{"compound": "initially bare monoclinic HfO2(-111), after replacing 5.3 O per nm² by S", "system": "1.31 nm² cell", "method": "RPBE//r2SCAN+rVV10", "ΔE_vac vs. the unmodified surface (referenced to the potential deep in the slab) [eV]": 1.39}
{"compound": "(10-10)-oriented β-phase Si3N4 with 3 Cl in place of each of 4.5 N atoms per nm² of its originally bare surface", "system": "cell area 1.32 nm²", "method": "RPBE//r2SCAN+rVV10", "remark": "a rebuilt layer, which a real surface needn't reach", "ΔE_vac vs. the unmodified surface (referenced to the potential deep in the slab) [eV]": 0.14}
{"compound": "H-terminated Si(100)-(2×1), one H per dimer atom, after substituting Cl for 5.1 H per nm²", "system": "cell area 1.18 nm²", "method": "RPBE//r2SCAN+rVV10", "remark": "r2SCAN+rVV10 missed its lab check on level shifts", "ΔE_vac vs. the unmodified surface (referenced to the potential deep in the slab) [eV]": 0.85}
{"compound": "HF-treated amorphous Al2O3 (bare before treatment, 5.4 HF/nm² adsorbed)", "system": "cell area 1.11 nm²", "method": "RPBE//r2SCAN+rVV10", "remark": "a rebuilt layer, which a real surface needn't reach; one patch of a glass that a learned potential made; the slab may be too thin", "ΔE_vac vs. the unmodified surface (referenced to the potential deep in the slab) [eV]": -0.86}